First-principles data

r2SCAN predicts that a neutral Y vacancy (11-fold site) in Y6RuSb2 (space group P-62m) (27-atom cell) has a D(E) averaged from about 0.4 eV below to about 0.4 eV above E<sub>F</sub> of 0.858 states/eV per atom.

HSE06+D3(BJ) gives P<sub>Te</sub> (6-fold site) in hexagonal Sb<sub>2</sub>Te (space group P-3m1) (1 out of 12) a D(E) averaged from about 0.4 eV below to about 0.4 eV above E<sub>F</sub> of 0.131 states/eV per atom.

PBEsol predicts that Mg<sub>7</sub>Sc (space group Fm-3m) has a D(E) averaged from about 0.4 eV below to about 0.4 eV above E<sub>F</sub> of 0.741 states/eV per atom.

r2SCAN+D3(BJ) predicts that ZrTe3 (space group P21/m) has a D(E) averaged from about 0.4 eV below to about 0.4 eV above E<sub>F</sub> of 0.278 states/eV per atom.